Computed values

Zn4S3Se [Pm] by DFT (PBE) => cell volume per atom 21 A^3/atom